First-principles data

When InAlN2 (P-6m2) is calculated with PET-OMAD-S (machine-learned potential), the formation energy is -0.41 eV per atom.

When a two-dimensional crystal of Sn2S3Se is calculated with GGA-PBEsol (remark: doubtful), the ionization potential is 6.23 eV.

We ran GGA-PBEsol on Ta2NbN3 (Imm2) (+3.6% uniaxial strain along [001]) and found that its volume is 10.9 Å³ per atom.

When Al3PAs2 (Cm) is calculated with PET-MAD-S 1.6+D3(BJ) (machine-learned potential), the formation energy is -0.63 eV per atom.

When SiGe9 (Imm2) (-1.5% biaxial strain in the (100) plane, other dimensions held) is calculated with SevenNet-l3i5 (machine-learned potential), the energy relative to the unstrained cell is 5.212 meV/atom and the mean in-plane stress, positive in tension is -2.485 GPa.

When a sheet of WMo2S6 (+2.4% biaxial strain in its plane) is calculated with revPBE, the ionization potential is 5.65 eV.

When YGa3 (Pm-3m) (on the lattice of ScGa3) is calculated with LDA, the lowest optical phonon at the zone centre (negative if imaginary) is 130.5 cm⁻¹.

When B2NSb (P-6m2) is calculated with rev-vdW-DF2, the formation energy is 1.53 eV per atom.

When w-aluminum nitride (-0.75% biaxial strain in the (0001) plane) is calculated with GW (G₀W₀@PBEsol), the calculated smallest direct gap is 5.928 eV. As measured, unstrained AlN (wurtzite, P63mc) has a band gap of 6.23 eV.

We ran LDA on ZnSe (zinc selenide) (P6_222) and found that its calculated smallest direct gap is 0.509 eV. When ZnSe (F-43m) is measured, the band gap is 2.6 eV (0 K).

When AlAsO4 (P3221) is calculated with HSE06@PBE, the calculated smallest direct gap is 6.066 eV.

When GaAlO3 (R3c) (-1% biaxial strain in the (0001) plane) is calculated with LDA, the mean electron effective mass is 0.36 electron masses.

We ran LDA on SrPd2As2 (I4/mmm) (at 4 GPa) and found that its lattice constant a is 4.262 Å, its lattice constant c is 10.06 Å, its density is 8.184 g/cm³, its mean distance to the nearest neighbour is 2.631 Å, its shortest distance from Pd to its first shell of neighbours is 2.488 Å and its longest distance from Pd to its first shell of neighbours is 2.488 Å. As measured, SrPd2As2 (I4/mmm) at ambient pressure has a = 4.383, c = 10.179 Å.

We ran r²SCAN on HfNb7C2N6 (Pmm2) and found that its formation energy is -1.14 eV per atom.

When CoH3 (R-3c) is calculated with PET-OMat-S (machine-learned potential), the volume is 5.6 Å³ per atom.

We ran CHGNet 0.3.0 (machine-learned potential) on HfZr3O8 (C2/m) and found that its volume is 13.2 Å³ per atom.

When a two-dimensional crystal of CaH4ZnO4 (+0.5% biaxial strain in its plane) is calculated with HSE06@PBE, the ionization potential is 5.96 eV.

When Rb2KAlF6 (Fm-3m) is calculated with PBEsol+D3, the calculated smallest direct gap is 6.738 eV.

We ran HSE on Al8AsPSb6 (Amm2) and found that its calculated smallest direct gap is 1.411 eV.

We ran r²SCAN on Mo2GaC MAX phase (P6_3/mmc) (-1.2% biaxial strain in the (11-20) plane) and found that its density of states within about 0.2 eV of the Fermi level is 0.523 states/eV per atom, its energy relative to the unstrained cell is 4.346 meV/atom and its mean in-plane stress, positive in tension is -4.411 GPa.

When Zn2SbBr (R-3m) is calculated with r²SCAN, the volume is 23.6 Å³ per atom.

When Au2AlBC2 (P-6m2) is calculated with GGA-PBE (remark: doubtful: it includes the strain energy of another functional's geometry), the formation energy is 0.84 eV per atom.

We ran PBE+U on Cr3Co3O8 (R-3m) and found that its formation energy is -1.94 eV per atom.

When Zn6SSe5 (Cm) is calculated with rSCAN, the calculated smallest direct gap is 1.894 eV.